Simulation summary

Crystal; Space group; System; Functional; Remark; Result
gas-phase DEA reaction GeClBr₃ + e⁻ → GeClBr₂ + Br⁻; -; -; CCSD(T)//ωB97X-D3(BJ); not checked against measurements; E_th (thermochemical, 0 K) -0.13 eV
Si(001)–SiO₂ interface model 3; -; "O atom (bonded to 2 Si at 1.62 to 1.63 Å with an angle of 148°; 3.0 Å from the defect's centre; 1.1 Å into the amorphous SiO2 from the interface) at a Si dangling bond (backed by three Si, a model of the Pb1 centre) with added F (charge 0; 0.2 Å into the Si from the interface) in a stack"; PBEsol ΔSCF on HSE06 geometries; "atoms' shifts narrowly missed their lab check; one small model of the interface"; "O 1s core-level shift with respect to the mean binding energy in the interior of a-SiO₂ without the defect -0.73 eV; oxygen 1s chemical shift excluding final-state screening, referred to the average photoemission line inside the amorphous SiO₂ film without the defect 0.03 eV; final-state contribution to the O 1s core-level shift relative to the mean line inside defect-free amorphous SiO₂ -0.76 eV"
Ti(0001) with a terrace F coverage of 0.8 nm⁻²; -; etch step *TiF + *F → TiF2(g) (the Ti is an adatom, and takes F from the terrace), lateral cell area of 1.19 nm²; RPBE//r²SCAN+rVV10; "not checked against measurements; a higher saddle may lie on the way; its electronic state is in doubt; r2SCAN+rVV10's magnetism here may be an artefact"; "barrier height 0.60 eV; activation energy of the reverse reaction, measured from the adsorbed products 0.07 eV"
wurtzite gallium nitride; P63mc, No. 186; technetium on the gallium site, overall spin moment 1 μB when the defect charge is +1, 0 μB when it is 0; DD-r²SCAN; "from an extrapolated curve; such barriers missed their lab check, and real ones can be far lower"; classical barrier to hole trapping by the defect in charge state 0, from configuration-coordinate curves 2.23 eV
gaseous CuH(vtms); -; name: hydrido(vinyltrimethylsilane)copper; ωB97M-V//ωB97X-D3(BJ); "not checked against measurements; the double hybrid and the other functionals disagree"; VIE 8.28 eV
SiCl₃CH₃(ads) → SiCl₂CH₃(ads) + Cl(ads) on the Ni(111) surface; -; -; rev-vdW-DF2; -; "Si-Cl separation at the saddle point for the dissociating bond 2.11 Å; magnitude of the imaginary vibrational wavenumber at the saddle point, slab kept rigid 125 cm-1; transition-state net Bader charge of the adsorbate -0.09 e; ZPE correction to E_a,fwd -0.01 eV"
V₂B₃; Cmcm, No. 63; -; PBEsol + Boltzmann transport; the same calculation in r2SCAN missed its lab check; "ρ_a(295 K), phonon-limited 11.5 μΩ·cm; ρ_b(295 K), phonon-limited 14.6 μΩ·cm; ρ_ph along the c axis at 295 K 8.94 μΩ·cm; ρ_ph,avg at 295 K (average over directions) 11.2 μΩ·cm"
C dangling bond (backed by three C, a C on a Si site of the top layer) with P in place of the C near the interface of SiO2 on the polar faces of 4H-SiC (model 4); -; interface 1 (SiO₂ on the silicon face, (0001), of 4H-SiC), 1.1 Å into the 4H-SiC; HISS; "one site in one model; the same calculation in HSE06 missed its lab check"; +1/0 trap level above the valence band edge of 4H-SiC 1.04 eV
hexagonal La₂O₃; P3̄m1, No. 164; C on the O site (C(O)), charge -2, on the O site with 6 La at 2.73 Å, atom: O with 4 La at 2.33 to 2.39 Å, 3.2 Å from the defect; PBEsol ΔSCF on r²SCAN geometries; such values missed their lab check; "O 1s core-level shift relative to the same site in the perfect crystal -0.32 eV; O 1s core-level shift with respect to the site-averaged pristine bulk value -0.19 eV"
Ru Σ7 (0001) twist GB (hcp) with Mn; -; one segregated atom for every 1.33 nm² of boundary; RPBE; only its sign in r2SCAN was checked against measurements; Rice-Wang change in cleavage work per impurity atom (negative when embrittling), impurity at its minimum-energy site on either cleaved surface -0.15 eV
bare W(110); -; 1-hexyne adsorbed, 1.13 nm² cell; r²SCAN+rVV10; -; "change in the cell's dipole moment on adsorption (positive if its positive end points outward) 0.53 e Å; ΔΦ -0.86 eV; shift in the adsorption energy due to zero-point vibrations -0.01 eV; harmonic adsorption entropy at 250 °C and 1 bar -213 J/(mol K)"
rock salt Al0.67Sc0.33N with Mg on 18.8% of the cation sites and compensating vacancies on 6.25% of the N sites; -; stress-free, one quasi-random Al23Sc16Mg9N45 cell; r2SCAN; the same calculation in r2SCAN+rVV10 missed its lab check; E − E_wz -24.6 meV per formula unit
gas-phase dissociation BCl2(OtBu)⁺ → BCl2⁺ + OtBu; -; -; ωB97M-V//ωB97X-D3(BJ); not checked against measurements; reaction energy for dissociation at 0 K 2.98 eV
an isolated pair of neutral Kr and Ag atoms; -; lowest electronic state found, relative to the separate atoms; scalar-relativistic PBE0; not checked against measurements; "V(r = 0.7 Å) 837.0 eV; V(r = 0.8 Å) 515.2 eV; V(r = 0.9 Å) 315.5 eV; V(r = 1 Å) 195.1 eV; V(r = 1.1 Å) 123.4 eV; V(r = 1.2 Å) 79.84 eV"
amorphous mixed oxide of indium, gallium and zinc in the atomic proportions 10:1:1; -; "O atom (neighbours Ga at 1.85 Å (which has 4 O), In at 2.04 Å (5 O), In at 2.22 Å (5 O); 2.87 Å from the defect) at an O vacancy (charge +2; the missing O was bonded to 3 In; nearest metals In at 2.3 Å, In at 2.5 Å, In at 3.0 Å, In at 3.2 Å and In at 3.5 Å)"; r2SCAN; "not checked against measurements; a learned potential made the glass; without the cell's charged background, about 0.2 eV higher per unit of positive charge; with the core hole its sign may differ"; "O 1s BE shift (initial state only) vs. mean O BE of the defect-free film 0.47 eV; initial-state oxygen 1s core-electron binding energy minus that of the same atom without the defect 0.43 eV"
aqueous [Ru(CH3O3S)(H2O)5]²⁺; -; "octahedral, doublet, ligand bound by 1 sulfuryl O; ligand, in any protonation state: methanesulfonate"; ωB97M-V/SMD//B3LYP-D4 with no outer waters; -; "energy of the highest occupied molecular orbital -10.375 eV; E_LUMO (possibly a diffuse state) -1.628 eV; continuum solvation energy -1067.7 kJ mol⁻¹; dipole moment (origin at the center of mass) 24.95 D"